1. BaGeF<sub>6</sub> (space group Fm-3m): r2SCAN shifted to the HSE06 gap refractive index at long wavelengths 1.34, electronic permittivity 1.79, refractive index at 589 nm 1.34, Abbe number 98, onset of direct absorption at 1 per μm 9.39 eV, calculated onset above band gap 0.73 eV
2. MgNbF<sub>6</sub> (space group C2/m): r2SCAN shifted to the HSE06 gap refractive index at long wavelengths 1.47, electronic permittivity 2.15, refractive index at 589 nm 1.49, birefringence at long wavelengths 0.011, birefringence at 589 nm 0.018, onset of direct absorption at 1 per μm 2.40 eV